DFT results

crystal & space group & functional & E$_{surf}$ [J/m^2] \\
\hline
hexagonal Rh$_2$Y(20$\bar{2}$3) surface & P6$_3$/mmc, no. 194 & r2SCAN meta-GGA & 1.90 \\
cubic Ac$_3$BiO(100) surface & Pm$\bar{3}$m, no. 221 & r²SCAN+rVV10 & 0.55 \\